Simulation summary

the first transition state in the aqueous cleavage of the Ge-O bond of GeCl(OH)2-OGeH3 (a cluster model of GeO2) by H2O2 (keeping its O-O bond), 3 further explicit waters, etchant at 1 mol/L, associative path; at this point: Ge-O forms and H transfer by ωB97M-V/SMD//B3LYP-D4 → Ge-O Wiberg bond order (bond to the leaving group) 0.72, intrinsic atomic orbital charge on the central Ge 1.59 e, intrinsic atomic orbital charge on the leaving O -0.91 e, Ge-O Wiberg bond order (forming bond) 0.36
third transition state in the aqueous cleavage of the Ge-O bond of Ge(OH)2F-OSiH3 (a cluster model of SiGe's oxide) by HF2⁻, 3 further explicit waters, etchant at 1 mol/L, associative path; at this point: H transfer by ωB97M-V/SMD//B3LYP-D4 → Ge-O Wiberg bond order (bond to the leaving group) 0.43, intrinsic atomic orbital charge on the central Ge 1.79 e, intrinsic atomic orbital charge on the leaving O -0.89 e